Computed values

| Crystal | System | Method | Remark | Result |
|---|---|---|---|---|
| indium zinc oxide (amorphous, 1 In per 1 Zn) | O atom (bonded to 2 In and 2 Zn; 3.11 Å from the defect) at an O vacancy (charge +2; the missing O was bonded to 1 In and 3 Zn; nearest metals Zn at 1.9 Å, In at 2.1 Å, Zn at 2.2 Å, Zn at 3.1 Å and Zn at 3.2 Å) | HSE06 on r2SCAN geometries | such values missed their lab check; a learned potential made the glass | ¹⁷O C_Q -3.20 MHz |
| the gas-phase insertion Pt(CH3)2(cod) + SiH2 → Pt(SiH2CH3)(CH3)(cod) | cod: 1,5-cyclooctadiene | collision theory for hard spheres 5 Å across | not checked against measurements; no saddle was found, and the real rate may be far lower; may be far slower at low pressure | log10 of the upper-bound bimolecular rate constant in cm³/(molecule·s) at 100 °C (high-pressure limit) -9.4; log10 of the upper-bound bimolecular rate constant in cm³/(molecule·s) at 200 °C (high-pressure limit) -9.3; log10 of the upper-bound bimolecular rate constant in cm³/(molecule·s) at 300 °C (high-pressure limit) -9.3; log10 of the upper-bound bimolecular rate constant in cm³/(molecule·s) at 400 °C (high-pressure limit) -9.2 |
| P42/nmc tetragonal ZrO2, Ca on 3.12% of cation sites, compensating O vacancies on 1.56% of O sites | -3% biaxial strain relative to the polar phase's (111) plane, lowest-energy orientation for this phase, one Zr31CaO63 SQS cell | r2SCAN+rVV10 | the tetragonal cell is distorted, and is tetragonal only on average | unit-cell volume per cation site 34.29 Å³; half the trace of the in-plane stress tensor (tensile positive) -0.6 GPa |
| (CH3)3CNH2* → (CH3)3CNH* + H* on the Al-terminated Al3Ta(110) surface | - | r2SCAN+rVV10//rev-vdW-DF2 | the same calculation in rev-vdW-DF2 missed its lab check | E_a from the adsorbed reactant 1.28 eV; TS energy vs. gas-phase reactant 0.02 eV |